Simulation summary

## C21H12OTe2 (P2/c, #13)
rVV10 results
remark: doubtful: the cells may differ in a second way, such as a distortion that only some of them made, so their differences needn't come from the stated change
theoretical E_gap: 0.48 eV

## Al4As4InSb (I-4m2, #119), 2 GPa
PBEsol results
theoretical E_gap: 0.91 eV

## SeS (C2)
sX-LDA results
theoretical E_gap: 2.03 eV

## Ca2Co2CuO5 (Amm2, #38), under biaxial strain of -1% in the (001) plane
PBEsol results
theoretical E_gap: 0.00 eV

## Pt3AgCu4 (Pmm2)
LDA results
theoretical E_gap: 0.00 eV

## C6H12N2O8 (P-1)
LDA results
theoretical E_gap: 3.48 eV

## Sn5SSe3Te (I4mm), +2% uniaxial strain along [001]
HSE03 results
theoretical E_gap: 0.21 eV

## CH7N7O4 (Pc, #7)
HSE06+D3(BJ) results
remark: doubtful: the cell isn't fully relaxed
theoretical E_gap: 4.05 eV

## Ag2InF5 (Cmcm)
evGW0@r²SCAN results
theoretical E_gap: 4.24 eV

## AlNi3Pd2 (C2/m, #12)
HSE06 results
theoretical E_gap: 0.00 eV

## C8H10N2 (P21/c, #14), 8 GPa
evGW@r²SCAN results
theoretical E_gap: 9.06 eV

## Ag3Al3Ba2SrY3 (Imm2, #44)
HSE12 results
theoretical E_gap: 0.00 eV

## GaPd5 (Pmmn, #59)
r2SCAN results
theoretical E_gap: 0.00 eV

## CsLuO2 (R-3m, #166)
PBEsol results
theoretical E_gap: 2.22 eV

## MoTe6V2 (C2/m, #12), uniaxially strained by +0.75% along [100]
rVV10 results
theoretical E_gap: 0.00 eV

## La2Ni4PdSi3 (P-4m2)
WC results
theoretical E_gap: 0.00 eV